Simulation summary

We ran DFT (LDA) on a two-dimensional (2D) nanosheet of α-germanium monosulfide (4L) (remark: doubtful) and found that its hole mass (harmonic mean over directions) is 2.616 m_e.
When cubic Y<sub>3</sub>BiCl<sub>12</sub> (space group Im-3m) is calculated with DFT (r2SCAN) (remark: doubtful), the hole mass (harmonic mean over directions) is 2.075 m_e.
We ran DFT (PBE) on cubic GaB<sub>3</sub>P<sub>4</sub> (space group P-43m) and found that its hole mass (harmonic mean over directions) is 0.249 m_e, its shear modulus (Hill average) is 109.9 GPa, its Young's modulus (Hill average) is 257.5 GPa, its highest zone-centre vibration of the computed cell is 697.8 cm⁻¹, its energy of mixing from GaP and BP in the F-43m structure is 222.9 meV/atom and its Poisson's ratio (Hill average) is 0.172.
We ran DFT (LDA) on Cs4Pb2SnGeI12 (space group Pm) and found that its hole mass (harmonic mean over directions) is 1.046 m_e and its energy of mixing from Cs2PbSnI6 and Cs2PbGeI6 in the Pmc21 structure is 0.430 meV/atom.